Simulation summary

[DFT (PBEsol)] Co₃Cu₂Y (space group #191), neutral boron at an interstitial site (Bᵢ), 36 atoms per supercell: DOS within ~0.4 eV of E_F = 0.881 states/eV per atom, spin polarisation of the electronic states near the Fermi level = -47.18 %, net spin magnetisation per cell = 20.49 μ_B, highest spin magnetic moment among all atomic sites = 1.465 μ_B
[DFT (PBEsol)] HfN₂NbZr (space group #160), boron substitutional on nitrogen (B_N) (next to 3 Hf and 3 Zr), B doping level: 7.14%: DOS within ~0.4 eV of E_F = 0.377 states/eV per atom
[HSE06 hybrid DFT] N₆NbTiZr₄ (space group #156), neutral titanium vacancy (V_Ti), 48 atoms per supercell: DOS within ~0.4 eV of E_F = 0.270 states/eV per atom
[DFT (PBEsol)] Y3ZnAl2 (space group P4/mmm): DOS within ~0.4 eV of E_F = 0.586 states/eV per atom
[r2SCAN meta-GGA] HfTi3C2 (space group P63/mmc), neutral C interstitial, 48-atom cell (remark: doubtful: the cells may differ in a second way, such as a distortion that only some of them made, so their differences needn't come from the stated change): DOS within ~0.4 eV of E_F = 0.536 states/eV per atom
[DFT (PBEsol)] ordered Ge₀.₀₆₂₅Si₀.₉₃₇₅ (space group #146), neutral silicon vacancy (V_Si) (site 6 of 7), 32 atoms per supercell (remark: doubtful: the cell isn't fully relaxed): DOS within ~0.4 eV of E_F = 0.191 states/eV per atom
[HSE06 hybrid DFT] Co₆Ge₆Li (space group #162): DOS within ~0.4 eV of E_F = 0.249 states/eV per atom
[HSE06 hybrid DFT] Sc4P3Te (space group P63/mmc), neutral Sc vacancy (3-fold site), 48-atom cell: DOS within ~0.4 eV of E_F = 0.171 states/eV per atom
[HSE06 hybrid DFT] SrCoSi (space group P4/nmm): DOS within ~0.4 eV of E_F = 0.401 states/eV per atom
[HSE06 hybrid DFT] Cu₄LaRh₂ (space group #139), neutral lanthanum vacancy (V_La), 28 atoms per supercell (remark: doubtful: the cells may be in different spin or electronic states, so their differences needn't come from the stated change): DOS within ~0.4 eV of E_F = 0.556 states/eV per atom
[r2SCAN meta-GGA] AlHf₂Nb (space group #63), neutral niobium on the hafnium site (Nb_Hf), 32 atoms per supercell: DOS within ~0.4 eV of E_F = 0.871 states/eV per atom
[BEEF-vdW] RuSc₂Zn₄ (space group #129), gallium substitutional on zinc (Ga_Zn), 1-in-16 replacement: DOS within ~0.4 eV of E_F = 0.349 states/eV per atom
[DFT (PBEsol)] CGa₂Mo₂ (space group #194), silicon substitutional on gallium (Si_Ga), 1-in-16 replacement: DOS within ~0.4 eV of E_F = 0.403 states/eV per atom
[r2SCAN meta-GGA] body-centered cubic molybdenum, substitutional sodium (Na_Mo), 1-in-32 replacement (remark: doubtful): DOS within ~0.4 eV of E_F = 0.549 states/eV per atom
[SCAN+rVV10] C₂₄Mo₁₃Si₂Ti₁₃ (space group #1), dopants on mutually distant sites (remark: doubtful: the cells may differ in a second way, such as a distortion that only some of them made, so their differences needn't come from the stated change): DOS within ~0.4 eV of E_F = 0.110 states/eV per atom
[r2SCAN meta-GGA] C₃PZr₄ (space group #194), neutral carbon vacancy (V_C) (site 1 of 2), 48 atoms per supercell: DOS within ~0.4 eV of E_F = 0.236 states/eV per atom
[DFT-LDA] ordered Sn₁.₅Ge₂.₅C (space group #44), phosphorus substitutional on germanium (P_Ge) (next to 2 Ge and 2 Sn), 1-in-25 replacement: DOS within ~0.4 eV of E_F = 0.203 states/eV per atom
[r²SCAN+rVV10] AlHfPt₅ (space group #123), palladium substitutional on platinum (Pd_Pt) (11-fold site), 1-in-20 replacement: DOS within ~0.4 eV of E_F = 0.324 states/eV per atom
[v2-sregTM] molybdenum triboride (MoB₃) (space group #166), sulfur substitutional on boron (S_B), 1-in-24 replacement: DOS within ~0.4 eV of E_F = 0.245 states/eV per atom
[AM05] CoNi₇ (space group #187), neutral boron at an interstitial site (Bᵢ), 24 atoms per supercell: DOS within ~0.4 eV of E_F = 1.461 states/eV per atom, spin polarisation of the electronic states near the Fermi level = -63.65 %, net spin magnetisation per cell = 16.02 μ_B, highest spin magnetic moment among all atomic sites = 1.706 μ_B
[DFT (PBEsol)] Ta2NiAl3 (space group R-3m), Ag substituting for Ni, 1 in 4: DOS within ~0.4 eV of E_F = 0.487 states/eV per atom
[r2SCAN meta-GGA] CoGaNiTi (space group #216), tungsten substitutional on titanium (W_Ti), 1-in-8 replacement: DOS within ~0.4 eV of E_F = 0.405 states/eV per atom, spin polarisation of the electronic states near the Fermi level = -14.67 %, highest spin magnetic moment among all atomic sites = 1.476 μ_B
[DFT (PBEsol)] N₄Sc₃Ti₂ (space group #12): DOS within ~0.4 eV of E_F = 0.385 states/eV per atom
[rSCAN] Hf3Pd4Si4 (space group Immm), Ge substituting for Si (next to 6 Hf, 2 Pd and 1 Si), 25% Ge: DOS within ~0.4 eV of E_F = 0.296 states/eV per atom